According to LAK with a full core hole on r2SCAN geometries, an O atom (neighbours In at 2.05 Å (which has 5 O), In at 2.09 Å (6 O), In at 2.19 Å (6 O); 2.94 Å from the defect) at an O vacancy (charge 0; the missing O was bonded to 1 In, 2 Ga and 1 Zn; nearest metals Ga at 1.6 Å, Ga at 1.6 Å, In at 2.2 Å, Zn at 2.4 Å and In at 3.7 Å) in amorphous In-Ga-Zn oxide (In:Ga:Zn = 2:1:1) (1 eV broadening, energy scale calibrated to ZnO's measured peak) (remark: not checked against measurements; a learned potential made the glass) has an O K-edge absorption cross section at the 1st of 2 peaks of 0.79 Mb and a σ<sub>abs</sub> at O K-edge peak 2 of 2 of 0.80 Mb.
According to LAK with a full core hole on r2SCAN geometries, an O atom (neighbours Zn at 1.96 Å (which has 4 O), Zn at 1.98 Å (4 O), Zn at 2.01 Å (5 O), In at 2.13 Å (5 O)) in amorphous mixed oxide of indium, gallium and zinc in the atomic proportions 5:1:6 (quenched structure 6, no defects, broadening of 1 eV, energy axis shifted so the ZnO peak matches experiment) (remark: not checked against measurements; a learned potential made the glass) has an O K-edge absorption cross section at the 1st of 2 peaks of 1.00 Mb and a σ<sub>abs</sub> at O K-edge peak 2 of 2 of 1.04 Mb.
According to LAK with a full core hole on r2SCAN geometries, an O atom (neighbours Ga at 1.80 Å (which has 4 O), Ga at 2.03 Å (3 O), In at 2.11 Å (5 O); 3.17 Å from the defect) at an O vacancy (charge 0; the missing O was bonded to 1 In and 3 Ga; nearest metals Ga at 1.5 Å, Ga at 2.0 Å, Ga at 2.4 Å, In at 2.5 Å and Ga at 3.2 Å) in amorphous mixed oxide of indium, gallium and zinc in the atomic proportions 1:4:1 (broadened by 1 eV, energy scale aligned to the experimental peak of ZnO) (remark: not checked against measurements; a learned potential made the glass) has an O K-edge absorption cross section at the 1st of 3 peaks of 0.83 Mb, a σ<sub>abs</sub> at O K-edge peak 2 of 3 of 1.00 Mb and an absolute height of the 3rd of 3 oxygen K-edge absorption peaks of 0.42 Mb.
At the r2SCAN with a full core hole level, an O atom (of a hydroxyl; neighbours In at 2.02 Å (which has 4 O), In at 2.12 Å (5 O); H at 0.996 Å; 1.0 Å from the defect) at interstitial H (charge +1; as a hydroxyl; nearest metals Zn at 2.4 Å, In at 2.5 Å, In at 2.7 Å, In at 2.7 Å and Zn at 3.6 Å) in InGaZnO<sub>4</sub> (amorphous, low density, 5.24 g/cm³) (broadened by 1 eV, energy scale aligned to the experimental peak of ZnO) (remark: not checked against measurements; a learned potential made the glass) shows an O K-edge absorption cross section at the 1st of 2 peaks of 0.62 Mb and a σ<sub>abs</sub> at O K-edge peak 2 of 2 of 1.41 Mb.